Computed values

* Ni2Cu7Sn3 [P3m1, trigonal], external pressure of 20 GPa: r2SCAN meta-GGA density of electronic states g(E) within roughly 0.4 eV on either side of the Fermi level 0.273 states/eV per atom
* TiRu6Si5 [Cmmm, orthorhombic]: mBEEF density of electronic states g(E) within roughly 0.4 eV on either side of the Fermi level 0.138 states/eV per atom
* W2Sn3Se10 [C2/m, monoclinic]: rev-vdW-DF2 density of electronic states g(E) within roughly 0.4 eV on either side of the Fermi level 0.463 states/eV per atom
* Mo6Ru7 [R-3m, rhombohedral]: DFT (PBEsol) density of electronic states g(E) within roughly 0.4 eV on either side of the Fermi level 1.062 states/eV per atom
* Ba3La6CoIr2 [P-31m, trigonal]: mBEEF density of electronic states g(E) within roughly 0.4 eV on either side of the Fermi level 1.026 states/eV per atom
* HfW3O8 [C222, orthorhombic]: LAK density of electronic states g(E) within roughly 0.4 eV on either side of the Fermi level 0.301 states/eV per atom
* Ti2AlCN2 [I4mm], at 8 GPa: HSE06 hybrid DFT density of electronic states g(E) within roughly 0.4 eV on either side of the Fermi level 0.180 states/eV per atom
* Zn4SiGe3As8 [C2, monoclinic]: mBEEF density of electronic states g(E) within roughly 0.4 eV on either side of the Fermi level 0.077 states/eV per atom
* Au8Ag3 [C2/m], +1.5% biaxial strain in the (001) plane: DFT (PBEsol) (remark: doubtful: the k-mesh, or the interpolation on it, may be too coarse) density of electronic states g(E) within roughly 0.4 eV on either side of the Fermi level 0.269 states/eV per atom
* TaW3Se8 [Pmm2, orthorhombic], (010) biaxial strain, ε = +1.6%: r2SCAN+D3(BJ) density of electronic states g(E) within roughly 0.4 eV on either side of the Fermi level 0.260 states/eV per atom, strain-induced change in total energy 7.399 meV/atom, mean biaxial stress (tension positive) 3.518 GPa
* Ta4Rh4As3P [Pm, monoclinic]: HSE06 hybrid DFT density of electronic states g(E) within roughly 0.4 eV on either side of the Fermi level 0.383 states/eV per atom
* rhombohedral B13N2: r2SCAN meta-GGA density of electronic states g(E) within roughly 0.4 eV on either side of the Fermi level 0.179 states/eV per atom
* Hf4GaO8 [F-43m, cubic]: MS1 density of electronic states g(E) within roughly 0.4 eV on either side of the Fermi level 0.229 states/eV per atom
* Co2AlSn [Cmcm, orthorhombic]: DFT (PBEsol) density of electronic states g(E) within roughly 0.4 eV on either side of the Fermi level 0.520 states/eV per atom, spin polarization near the Fermi level -0.89 %, maximum site-projected spin moment 0.639 Bohr magnetons, energy relative to the P4/mmm ordering with 67% unlike pairs -14.82 meV/atom
* CoRuNi16 [C2/m, monoclinic]: DFT (PBEsol) density of electronic states g(E) within roughly 0.4 eV on either side of the Fermi level 1.409 states/eV per atom, spin polarization near the Fermi level -50.35 %, maximum site-projected spin moment 1.914 Bohr magnetons
* Lu6Se5 [C2/m, monoclinic], (001) biaxial strain, ε = +0.8%: SOGGA density of electronic states g(E) within roughly 0.4 eV on either side of the Fermi level 0.557 states/eV per atom
* Ir6LiAl5 [Cmmm, orthorhombic]: MS-B86bl density of electronic states g(E) within roughly 0.4 eV on either side of the Fermi level 0.206 states/eV per atom
* InV4NiSe8 [F-43m, cubic]: DFT-LDA density of electronic states g(E) within roughly 0.4 eV on either side of the Fermi level 0.512 states/eV per atom, spin polarization near the Fermi level -14.20 %, maximum site-projected spin moment 1.455 Bohr magnetons
* MnRu2Ga [R-3m], +1.5% biaxial strain in the (10-10) plane: DFT (PBEsol) density of electronic states g(E) within roughly 0.4 eV on either side of the Fermi level 0.497 states/eV per atom, maximum site-projected spin moment 2.571 Bohr magnetons, strain-induced change in total energy 8.550 meV/atom, mean biaxial stress (tension positive) 6.845 GPa
* Ba4NiAgO8 [Cmmm], -2% uniaxial strain along [100]: r2SCAN meta-GGA density of electronic states g(E) within roughly 0.4 eV on either side of the Fermi level 0.608 states/eV per atom, spin polarization near the Fermi level -25.28 %, maximum site-projected spin moment 0.249 Bohr magnetons, strain-induced change in total energy 2.342 meV/atom, uniaxial tensile stress (negative in compression) -2.640 GPa
* VSnS3Se [P3m1, trigonal]: rVV10 density of electronic states g(E) within roughly 0.4 eV on either side of the Fermi level 0.532 states/eV per atom, spin polarization near the Fermi level 2.62 %, maximum site-projected spin moment 1.079 Bohr magnetons
* SrScS2 [Imma, orthorhombic], atomic ordering with C2/m symmetry: DFT (PBEsol) density of electronic states g(E) within roughly 0.4 eV on either side of the Fermi level 0.412 states/eV per atom, Voigt–Reuss–Hill shear modulus 48.05 GPa, isotropic Young's modulus in the Voigt–Reuss–Hill (VRH) scheme 118.9 GPa, highest zone-center phonon frequency of the computed cell 330.1 cm⁻¹, energy relative to the ordered R-3m structure 76.96 meV/atom, isotropic Poisson ratio (VRH) 0.237
* GaAl5P5Sb [P3m1, trigonal], lattice parameters set to GaAl5P5As values: r2SCAN meta-GGA density of electronic states g(E) within roughly 0.4 eV on either side of the Fermi level 0.045 states/eV per atom
* CdPtSi [Pnma], on the lattice of MgPtSi: r2SCAN meta-GGA density of electronic states g(E) within roughly 0.4 eV on either side of the Fermi level 0.295 states/eV per atom
* Pd7Ni [Fm-3m, cubic], FM ordering: DFT (PBEsol) density of electronic states g(E) within roughly 0.4 eV on either side of the Fermi level 1.618 states/eV per atom, spin polarization near the Fermi level -26.18 %, maximum site-projected spin moment 0.910 Bohr magnetons
* Zr2CrWTa4C8 [P-1, triclinic], (001) biaxial strain, ε = -3%: HSE06 hybrid DFT density of electronic states g(E) within roughly 0.4 eV on either side of the Fermi level 0.215 states/eV per atom, spin polarization near the Fermi level -7.75 %, maximum site-projected spin moment 2.456 Bohr magnetons, strain-induced change in total energy 44.73 meV/atom, mean biaxial stress (tension positive) -22.24 GPa
* HfZrTaNbSn2 [Aem2, orthorhombic]: rev-vdW-DF2 density of electronic states g(E) within roughly 0.4 eV on either side of the Fermi level 0.602 states/eV per atom
* Cs4CrSiBr12 [R-3m, rhombohedral]: DFT (PBEsol) density of electronic states g(E) within roughly 0.4 eV on either side of the Fermi level 0.792 states/eV per atom, spin polarization near the Fermi level 28.86 %, maximum site-projected spin moment 2.183 Bohr magnetons
* W4MoGe3 [I4/mcm, tetragonal]: optPBE-vdW density of electronic states g(E) within roughly 0.4 eV on either side of the Fermi level 0.642 states/eV per atom
* Fe3Au8 [C2/m, monoclinic]: DFT-LDA density of electronic states g(E) within roughly 0.4 eV on either side of the Fermi level 0.983 states/eV per atom, spin polarization near the Fermi level -69.78 %, maximum site-projected spin moment 2.998 Bohr magnetons
* ordered Ta1.5Nb0.5Mo [I4/mmm, tetragonal], (001) biaxial strain, ε = +0.5%: DFT-LDA density of electronic states g(E) within roughly 0.4 eV on either side of the Fermi level 1.001 states/eV per atom
* SrCuNiP2 [C2]: r2SCAN meta-GGA density of electronic states g(E) within roughly 0.4 eV on either side of the Fermi level 0.330 states/eV per atom, energy relative to the ordered I-4m2 structure -7.784 meV/atom